Simulation summary

Task: estimate the r2SCAN result for ScCo2B2C in I4/mmm, No. 139.
Answer: E_form -0.4 eV atom⁻¹

Q: What does r2SCAN give for RbScMo2O8 in P-3m1, No. 164?
A: The E_form is -2.6 eV atom⁻¹.

Task: estimate the PBE result for KCu4S3 in P4/mmm.
Answer: E_form -0.4 eV atom⁻¹

Task: estimate the r2SCAN result for RbInMo2O8 in P-3m1, No. 164.
Answer: E_form -2.1 eV atom⁻¹

Q: What does r2SCAN give for Y3Cu4Si4 in Immm, No. 71?
A: The E_form is -0.7 eV atom⁻¹.

Q: What does r2SCAN+rVV10 give for KIn3S4 in I422, No. 97?
A: The E_form is -0.9 eV atom⁻¹.

Task: estimate the r2SCAN result for La3SbS3 in Cc, No. 9.
Answer: E_form -2.2 eV atom⁻¹

Q: What does r2SCAN give for CaAuPb in F-43m?
A: The E_form is -0.7 eV atom⁻¹.

Task: estimate the PBE result for Mn2B in I4/mcm, No. 140.
Answer: E_form -0.4 eV atom⁻¹
Measurements on it find a formation enthalpy of -91.6 kJ/mol (tetragonal, 298 K).

Q: What does r2SCAN give for BaAgSF in Cmme, No. 67?
A: The E_form is -2.3 eV atom⁻¹.

Task: estimate the r2SCAN+rVV10 result for YAuSn in P63mc, No. 186.
Answer: E_form -0.9 eV atom⁻¹

Q: What does r2SCAN give for CuPS3 in P42/mnm, No. 136?
A: The E_form is -0.2 eV atom⁻¹.

Task: estimate the r2SCAN result for LaCu2Ge2 in I4/mmm, No. 139.
Answer: E_form -0.6 eV atom⁻¹

Q: What does r2SCAN give for PdGe2Te4 in R-3m, No. 166?
A: The E_form is -0.2 eV atom⁻¹.

Q: What does r2SCAN+rVV10 give for K2BaO2 in P-4m2?
A: The E_form is -1.7 eV atom⁻¹.

Task: estimate the r2SCAN+rVV10 result for Ba4Ag3F11 in Immm, No. 71.
Answer: E_form -3.0 eV atom⁻¹